{"formula": "polar orthorhombic (Pca21) HfO2 with Ce on 12.5% of the cation sites", "case": "(111) film at 0% biaxial strain, one quasi-random Hf28Ce4O64 cell", "xc": "DFT-PBEsol", "remark": "not checked against measurements", "calculated bandgap (counting any defect levels) [eV]": 2.01}
{"formula": "CCHCHCC* dissociation into CCHCHC* and C* on Ir(211)", "xc": "harmonic transition-state theory on r2SCAN+rVV10//rev-vdW-DF2", "remark": "the same calculation in rev-vdW-DF2 missed its lab check on barriers; the barrier may be too low, as DFT didn't follow the whole path", "log10(kf/s⁻¹) at 200 °C": -0.3, "log10(kf/s⁻¹) at 300 °C": 2.1, "log10(kf/s⁻¹) at 400 °C": 3.8, "log10 kb (s⁻¹ per site, unit coverages) at 300 °C": 0.6}
{"formula": "CH3O adsorbate layer on the Si termination of HfSi(210) (axis convention b < c < a)", "case": "1.07 nm² cell", "xc": "r2SCAN+rVV10//rev-vdW-DF2", "remark": "not checked against measurements; the surface itself rearranges; lies above a mixture of thinner and denser layers in rev-vdW-DF2; may be far too high, as forms that rebuild the surface were set aside", "Ē_f per adsorbate (θ = 13.1 nm⁻², zero of energy: CH4(g), H2O(g), H2(g)) [eV]": 0.80}
{"formula": "a-InGaZnO4 (low density, 4.75 g/cc)", "case": "O atom (bonded to 1 In and 3 Zn; 3.11 Å from the defect) at an O vacancy holding two H (charge +2; as one H on metal and a hydroxyl; the missing O was bonded to 1 Ga and 2 Zn; nearest metals Ga at 1.8 Å, Zn at 2.5 Å, Zn at 2.8 Å, In at 3.1 Å and Ga at 3.7 Å)", "xc": "LAK on r2SCAN geometries", "remark": "such values missed their lab check; a learned potential made the glass", "nuclear quadrupole coupling constant C_Q of ¹⁷O [MHz]": -2.15}
{"formula": "gaseous SiMe2(OiPr)⁺", "case": "singlet, cation of: isopropoxodimethylsilicon", "xc": "ωB97X-D3(BJ)", "Hirshfeld charge q(Si) [e]": 0.72, "Hirshfeld fragment charge per coordinated methyl group [e]": 0.09, "net charge on the O-i-Pr group from Hirshfeld population analysis [e]": 0.08}
{"formula": "gaseous C8H11 (SMILES [CH]1/C=C\\CC/C=C\\C1)", "xc": "ωB97M-V//ωB97X-D3(BJ)", "remark": "not checked against measurements", "adiabatic ionization energy [eV]": 6.75}
{"formula": "clean Cu(111)", "case": "tetraisopropoxohafnium adsorbed on a full inhibitor layer of aniline (bound by aniline → C6H6N* + ½ H2; 5.4 per nm²), less one molecule per cell,, 1.48 nm² cell", "xc": "transition-state theory on optB88-vdW//r2SCAN+rVV10", "remark": "not checked against measurements; with estimated vibrations", "Arrhenius Ea for molecular desorption at 250 °C [eV]": 1.09, "log10 of the molecular desorption rate constant in s⁻¹ at 150 °C": 6.9, "log10 of the molecular desorption rate constant in s⁻¹ at 250 °C": 9.4, "log10 of the molecular desorption rate constant in s⁻¹ at 350 °C": 11.1}
{"formula": "amorphous In-Ga-Zn oxide (In:Ga:Zn = 5:1:3)", "case": "Zn atom (bonded to 4 O; 2.52 Å from the defect) at interstitial H (charge -1; as a hydroxyl; nearest metals Zn at 2.5 Å, Zn at 2.6 Å, Zn at 2.6 Å, In at 2.9 Å and In at 2.9 Å)", "xc": "LAK on r2SCAN geometries", "remark": "such values missed their lab check; a learned potential made the glass; metals trap two of the electrons, and in HSE06 such forms are almost never as stable as charge +1; includes a lasting rearrangement of the glass", "C_Q (e²qQ/h) of ⁶⁷Zn [MHz]": 21.4}
{"formula": "Ti–N bond scission by HCl(aq) in the Ti(OH)3-NH2 cluster model of an oxidized Ti nitride surface", "case": "3 further explicit waters, etchant at 1 mol/L, its parts already together, a path on which the metal first binds the new group", "xc": "PBE0-D3(BJ)/SMD//B3LYP-D4", "remark": "this method missed its lab check; includes the metal's uptake of water; the metal may hold too few waters", "reactant-complex free energy at 25 °C, referenced to the free reactants [kJ mol⁻¹]": -42.5, "relative Gibbs energy of TS1 (Ti-Cl formation, 25 °C, separated reactants taken as zero) [kJ mol⁻¹]": 59.0, "Gibbs free energy of the first intermediate (bond intact, new non-water ligand on the metal) relative to the separated reactants at 25 °C [kJ mol⁻¹]": 45.7, "ΔG(TS2, 2 H transfers) vs. separated reactants at 25 °C [kJ mol⁻¹]": 46.4, "free energy of intermediate 2, with the bond unbroken and a new non-aqua ligand on the metal centre, relative to the isolated reactants at 25 °C [kJ mol⁻¹]": -35.3, "G_rel of the 3rd TS (Ti-N bond-breaking step, T = 25 °C, zero at isolated reactants) [kJ mol⁻¹]": -1.4}
{"formula": "gas-phase dissociation TiCp(OMe)3 → TiCp(OMe)2 + OCH3", "xc": "B2GP-PLYP-D3(BJ)//ωB97X-D3(BJ)", "remark": "not checked against measurements", "ΔE_diss(0 K) [eV]": 3.75}
{"formula": "amorphous GaF3", "case": "reaction Ga* + 3 F* + 3 Al(CH3)3(g) → Ga vacancy + Ga(CH3)3(g) + 3 AlF(CH3)2(g) at a top Ga atom (originally bonded to 5 F), 1.39 nm² cell", "xc": "r2SCAN+rVV10", "remark": "this method missed its lab check on which materials etch; one site of one small amorphous model", "energy of the overall reaction per atom removed [eV]": -0.37}
{"formula": "CH2CHC on the (0001) surface of cobalt", "xc": "rev-vdW-DF2", "closest C(ads)–Co(surf) contact [angstrom]": 1.84, "longest C–C bond in the adsorbed species [angstrom]": 1.46, "maximum C–H bond distance in the adsorbate [angstrom]": 1.13}
{"formula": "Si-terminated fluorite CoSi2(111) / C54 TiSi2(001) junction", "case": "listed from the bottom up, matched at 7:4 surface cells, strained by up to 2.3%, each crystal's close-packed rows turned from the last one's by 10°, with a the shortest axis and c the longest", "xc": "LAK + Landauer transport", "remark": "the same calculation in r2SCAN missed its lab check on sharp joins of pure metals; an idealized interface", "area-specific resistance [fΩ m²]": 2.28, "mean electron reflection probability 1 − ⟨T⟩, incident from the bottom CoSi2 lead [%]": 68.8, "R̄ for electrons incident from the upper TiSi2 [%]": 49.7, "area-normalized Landauer conductance [×10¹⁵ S/m²]": 0.2604}
{"formula": "TaH2", "sg": "Fm-3m", "case": "r2SCAN structure", "xc": "LAK + Boltzmann transport with a constant mean free path", "remark": "the same calculation in r2SCAN missed its lab check", "low-field Hall coefficient R0 at T = 295 K [×10⁻¹⁰ m³/C]": -1.71}
{"formula": "interstitial oxygen in amorphous indium gallium zinc oxide (In:Ga:Zn = 3:1:1)", "case": "at a site where it rests at charge 0 as a peroxide ion, with O bonded to In at 2.23 Å, In at 2.26 Å, and O bonded to In at 2.08 Å, Ga at 2.14 Å", "xc": "HISS", "remark": "a learned potential made the glass; not checked against measurements, and a related check on crystals missed; a single hole may be bound too weakly; one site in one model", "(0/-1) thermodynamic transition level below the conduction band edge [eV]": 0.07, "(-1/-2) thermodynamic transition level below the conduction band edge [eV]": 1.23, "(0/-1) thermodynamic transition level above the valence band edge [eV]": 3.23, "(-1/-2) thermodynamic transition level above the valence band edge [eV]": 2.07}
{"formula": "Pb(H2PO4)(H2O)4⁺ (aq)", "case": "roughly square pyramidal, singlet, ligand bound by 1 phosphoryl O, protonated at phosphoryl O ×2; ligand, in any protonation state: phosphate", "xc": "B3LYP-D4/C-PCM with 12 explicit outer waters", "average Pb–O(phosphoryl) bond length [angstrom]": 2.323, "average Pb–OH₂ bond length [angstrom]": 2.662, "nHB donated to outer-shell waters": 7, "number of H-bonds accepted from outer-shell waters": 7}
{"formula": "gas-phase dissociative electron attachment e⁻ + InH3(NMe3) → InH2(NMe3) + H⁻", "xc": "PBE0-D3(BJ)//ωB97X-D3(BJ)", "remark": "not checked against measurements", "thermodynamic threshold (T = 0 K) [eV]": 2.47}
{"formula": "gas-phase reaction In(Me-amd) + H2O → In(OH) + HMe-amd", "case": "Me-amd: N,N'-dimethylacetamidinato", "xc": "CCSD(T)//PBE0-D3(BJ)", "remark": "not checked against measurements", "molar enthalpy of reaction, Δ_rH_m, at 298 K [kJ mol⁻¹]": 21.1}
{"formula": "P21/c ZrO2 with 12.5% of the cations replaced by Y and 12.5% by Nb", "case": "stress-free, one quasi-random Zr24Y4Nb4O64 cell", "xc": "DFT-r2SCAN", "remark": "not checked against measurements", "shortest cell edge in the pseudocubic setting [angstrom]": 5.164, "intermediate axis length of the pseudocubic unit cell [angstrom]": 5.236, "maximum pseudocubic lattice parameter [angstrom]": 5.346}
{"formula": "4H-SiC", "sg": "P63mc", "case": "Nb on C's site, 4H polytype, quasi-cubic (k) C site, charge +2, 1 unpaired electron, Nb relaxed off the site, no free-carrier scattering, 1e20 defects/cm³", "xc": "HSE06 (partly with r2SCAN force constants) + T-matrix and Boltzmann transport", "remark": "the same calculation in r2SCAN missed its lab check on dopants that give free carriers; the defect's scattering is probably a little low; leaves out scattering by the defect's spin or reorientation; from a small supercell, whose images affect the defect strongly", "average rate of phonon scattering by defects at 2 THz from bond-stiffness changes alone [ns⁻¹]": 0.29, "average rate of phonon scattering by defects at 3 THz from bond-stiffness changes alone [ns⁻¹]": 1.6, "average rate of phonon scattering by defects at 4 THz from bond-stiffness changes alone [ns⁻¹]": 5.5, "average rate of phonon scattering by defects at 6 THz from bond-stiffness changes alone [ns⁻¹]": 62, "average rate of phonon scattering by defects at 8 THz from bond-stiffness changes alone [ns⁻¹]": 210, "average rate of phonon scattering by defects at 12 THz from bond-stiffness changes alone [ns⁻¹]": 220}
{"formula": "Si dangling bond (backed by two C and one N) with added H near the interface of nitrided SiO2 on 4H-SiC(11-20)", "case": "0.7 Å into the 4H-SiC from interface 1", "xc": "DFT-HSE06", "remark": "one site in one model; shallow levels aren't counted; a lower structure may be missing", "thermodynamically stable charge state over the entire 4H-SiC band gap [e]": 0.00}
{"formula": "silicon-doped HfO2, antipolar orthorhombic phase (Pbca), dopant concentration 9.38% of cation sites", "case": "stress-free, one quasi-random Hf29Si3O64 cell", "xc": "DFT (LDA)", "remark": "not checked against measurements", "shortest cell edge in the pseudocubic setting [angstrom]": 4.921, "intermediate axis length of the pseudocubic unit cell [angstrom]": 4.994, "maximum pseudocubic lattice parameter [angstrom]": 5.130}
{"formula": "N dangling bond (backed by three Ga) near the interface of Si3N4 on the polar faces of Al0.25Ga0.75N", "case": "1.0 Å into the Al0.25Ga0.75N from interface 2, the N face, (000-1), of Al0.25Ga0.75N against Si3N4, Fermi level at the VBM of Al0.25Ga0.75N, against H2 molecules", "xc": "DFT-r2SCAN", "remark": "one site in one model; not checked against measurements", "defect formation energy with the hydrogen-passivated site as the starting structure, charge 0 [eV]": 2.27, "defect formation energy with the hydrogen-passivated site as the starting structure, charge -1 [eV]": 3.39}
{"formula": "Al3Zr (zirconium trialuminide)", "sg": "Pm-3m, #221", "case": "Al vacancy defect", "xc": "r2SCAN + dilute-defect thermodynamics", "remark": "not checked against measurements", "effective E_f of the defect in stoichiometric material at low T [eV]": 0.60}